Q: What does RPBE give for F solute atom in the [001]-tilt Σ5 (210) symmetric grain boundary of bcc Mo (one solute per 0.89 nm² of boundary area) (remark: the same calculation in r2SCAN missed its lab check)?
A: The solute segregation energy to the lowest-energy site from a substitutional site in bulk Mo (negative if bound) is -2.45 eV.

Q: What does r2SCAN+rVV10 give for Sr-doped monoclinic HfO₂ (P21/c) with Sr on 3.12% of cation sites and charge-compensating vacancies on 1.56% of O sites (lattice-matched to the polar phase's (001) plane under 0% biaxial strain, own minimum-energy orientation, cation disorder from a single Hf₃₁SrO₆₃ SQS) (remark: not checked against measurements)?
A: The pseudocubic lattice parameter, shortest axis is 5.022 Å, the second-longest pseudocubic lattice parameter is 5.243 Å and the longest edge of the pseudocubic cell is 5.259 Å.

Q: What does DD-PBE0 on HSE06 geometries give for a Cu atom occupying a Zn lattice site (Cu_Zn) in zincite (ZnO) (charge 0, spin 1/2, about Cs symmetry, nucleus: Zn with 4 O at 1.97 to 1.98 Å, 3.22 Å from the atom with the most spin, mean of 2 alike) (remark: its structure isn't quite that of the measured centre)?
A: The quadrupole coupling constant of ⁶⁷Zn is 1.62 MHz and the N↑ − N↓ in the atom's Voronoi cell is 0.002 electrons.

Task: estimate the ωB97M-V//ωB97X-D3(BJ) result for the loss of SiH₃O from SiH₂(OSiH₃) to give SiH₂ in the gas phase (remark: not checked against measurements).
Answer: BDE at 0 K 4.32 eV